First-principles data

With r2SCAN ΔSCF on r2SCAN+rVV10 geometries, we obtain for a surface Ru atom (bonded to 9 Ru, and to W of the adsorbate; 0.1 Å above the adsorbate-free surface's top heavy atom) beside the adsorbed product of the step WCl5 → WCl4* + Cl* on pristine ruthenium (0001) substrate (coverage 0.99 × 10¹⁴ cm⁻²) (remark: its lab check passed, but had no case like this; the product may have lower forms) a Ru 3d5/2 core-electron binding energy (CEBE) from EF on a scale anchored to one measured line of 279.84 eV, a Ru 3d5/2 CLS relative to the substrate component of -0.16 eV, a ΔBE_initial(Ru 3d5/2) vs. substrate peak of -0.20 eV and a screening component of the substrate-referenced ruthenium 3d5/2 binding-energy shift of 0.04 eV.